First-principles data

HSE06 run on 4H-SiC, antisite silicon on the carbon sublattice (Si_C), C_k site, net magnetic moment 1 μB when the charge is +1 and 0 μB when it is 0 finished: (+1/0) thermodynamic transition level above the valence band edge = 0.30 eV, (+1/0) thermodynamic transition level below the conduction band edge = 2.84 eV
r²SCAN+rVV10 with HSE06 band edges + a hydrogenic model with r²SCAN's band mass run on ordered InAs0.25P0.75 (P-43m), sulfur incorporated on the phosphorus sublattice (S_P), chemically ordered alloy (remark: this method missed its lab check) finished: (+1/0) thermodynamic transition level above the valence band edge = 1.14 eV, (+1/0) thermodynamic transition level below the conduction band edge = 0.01 eV
r²SCAN+rVV10 with HSE06 band edges + a hydrogenic model with r²SCAN's band mass run on orthorhombic GeSe, copper incorporated on the germanium sublattice (Cu_Ge) (remark: less sure for a partly filled d or f shell; this method missed its lab check) finished: (0/-1) thermodynamic transition level above the valence band edge = 0.04 eV, (0/-1) thermodynamic transition level below the conduction band edge = 1.31 eV
HSE06 run on monoclinic HfO2 (P2_1/c), argon interstitial defect (Ar_i) (remark: the carriers may be the host's own; a lower state may be missing; the host's gap may be too narrow; this method missed its lab check) finished: (+2/0) thermodynamic transition level above the valence band edge = 1.63 eV, (+2/0) thermodynamic transition level below the conduction band edge = 4.06 eV, (0/-1) thermodynamic transition level above the valence band edge = 5.45 eV, (0/-1) thermodynamic transition level below the conduction band edge = 0.23 eV